formula & symmetry & system & method & remark & result \\
\hline
Ag2MgSiSe3S & Cm & Ni on Mg's site, in the growth that favours it most & r²SCAN with HSE06 band edges & - & formation energy (charge +2, Fermi level at VBM) 0.87 eV; formation energy (charge +1, Fermi level at VBM) 0.56 eV; formation energy (charge 0, Fermi level at VBM) 0.40 eV; formation energy (charge -1, Fermi level at VBM) 1.64 eV; formation energy (charge -2, Fermi level at VBM) 4.39 eV \\
NaErO2 & C2/c & Na on Er's site, site 4e at 0 0.31 0.25, in the growth that favours it most & r²SCAN with HSE06 band edges & further charges may be stable & formation energy (charge -1, Fermi level at VBM) 2.76 eV; formation energy (charge -2, Fermi level at VBM) 4.37 eV \\
Cu2HgO4 & I41/a & Cu vacancy, in equilibrium with the phases into which the crystal would decompose & r²SCAN with HSE06 band edges & further charges may be stable & formation energy (charge +1, Fermi level at VBM) 1.02 eV; formation energy (charge -1, Fermi level at VBM) 3.88 eV; formation energy (charge -2, Fermi level at VBM) 6.36 eV; formation energy (charge -3, Fermi level at VBM) 8.07 eV \\
ferroelectric LiTaO$_{3}$ & - & nitrogen at an interstitial site, in the growth that favours it most & r²SCAN with HSE06 band edges & - & formation energy (charge -3, Fermi level at VBM) 16.82 eV \\
BaMg$_{3}$(CO$_{3}$)$_{4}$ & R32 & magnesium antisite on the barium site, in the growth that favours it most & r²SCAN with HSE06 band edges & further charges may be stable; Its formation energy is below zero at every Fermi level, so either the crystal takes up this defect in bulk, or a competing phase that would limit it isn't listed & formation energy (charge 0, Fermi level at VBM) -0.49 eV \\
pyrite-type GeN$_{2}$ & - & sulfur substituting for nitrogen, in equilibrium with the phases into which the crystal would decompose & r²SCAN with HSE06 band edges & further charges may be stable & formation energy (charge +1, Fermi level at VBM) 2.08 eV \\
MgCdTe$_{2}$ & P-4m2 & interstitial tellurium, in the growth that favours it most & r²SCAN+rVV10 with HSE06 band edges & - & formation energy (charge +2, Fermi level at VBM) 1.13 eV; formation energy (charge +1, Fermi level at VBM) 1.26 eV; formation energy (charge 0, Fermi level at VBM) 1.62 eV; formation energy (charge -1, Fermi level at VBM) 4.38 eV; formation energy (charge -2, Fermi level at VBM) 6.60 eV \\
kyanite (Al$_{2}$SiO$_{5}$) & P-1 & hydrogen at an interstitial site, in the growth that favours it most & r²SCAN with HSE06 band edges & - & formation energy (charge +1, Fermi level at VBM) -2.05 eV; formation energy (charge -1, Fermi level at VBM) 7.73 eV \\
Sr$_{3}$GeO$_{5}$ & P4/ncc & nickel substituting for germanium, in the growth that favours it most & r²SCAN with HSE06 band edges & further charges may be stable & formation energy (charge 0, Fermi level at VBM) 0.96 eV; formation energy (charge -1, Fermi level at VBM) 2.09 eV; formation energy (charge -2, Fermi level at VBM) 5.11 eV; formation energy (charge -3, Fermi level at VBM) 9.73 eV; formation energy (charge -4, Fermi level at VBM) 15.16 eV \\
ScSb$_{3}$Te$_{6}$ & R-3m & tin substituting for antimony, in the growth that favours it most & r²SCAN+rVV10 with HSE06 band edges & further charges may be stable & formation energy (charge 0, Fermi level at VBM) 0.43 eV; formation energy (charge -1, Fermi level at VBM) 0.59 eV \\
Mg$_{4}$TiN$_{4}$ & P-1 & chromium substituting for magnesium, site 2i at 0.25 0.74 0.5, in the growth that favours it most & r²SCAN with HSE06 band edges & - & formation energy (charge +4, Fermi level at VBM) -2.50 eV; formation energy (charge +3, Fermi level at VBM) -2.56 eV; formation energy (charge +2, Fermi level at VBM) -2.35 eV; formation energy (charge +1, Fermi level at VBM) -0.97 eV; formation energy (charge 0, Fermi level at VBM) 1.35 eV; formation energy (charge -1, Fermi level at VBM) 4.34 eV \\
BaGa$_{4}$O$_{7}$ & Pmn2$_{1}$ & oxygen vacancy defect, site 4b at 0.13 0.72 0.86, in the growth that favours it most & r²SCAN with HSE06 band edges & further charges may be stable & formation energy (charge +2, Fermi level at VBM) -4.98 eV; formation energy (charge +1, Fermi level at VBM) -1.54 eV; formation energy (charge 0, Fermi level at VBM) 0.31 eV \\